hydroxyl-terminated hexagonal La2O3(0001) with a surface OH density of 10.0 nm⁻², surface O atom (bonded to 3 La, and to Al of the adsorbate; 0.7 Å below the adsorbate-free surface's top heavy atom) beside the adsorbed product of the step O-AlMe(OiPr)* + H2O → O-Al(OH)(OiPr)* + CH4 (earlier: AlMe2(OiPr) monomer binds at O-H and loses Me as CH4), surface concentration Γ = 0.83 nm⁻²
functional: HSE06 ΔSCF on r²SCAN+rVV10 geometries
remark: its lab check passed, but had no case like this; one of several forms of this termination; the surface is metastable, as it has a lower form; the substrate's O line converged slowly; the product may have lower forms; a little less sure, as it converged slowly
XPS chemical shift of O 1s from the substrate component: 0.91 eV

a bilayer of BiTeI (Te-Bi-I from the bottom) on BiTeI (I-Bi-Te from the bottom) in AcB BaC stacking, sites lettered from the bottom, anions in capitals
functional: rev-vdW-DF2
remark: not checked against measurements; sensitive to the choice of valence shells
energy relative to the AcB CbA stacking: 98.90 meV per unit cell
interlayer gap Δz between the interfacial atomic planes: 3.965 Å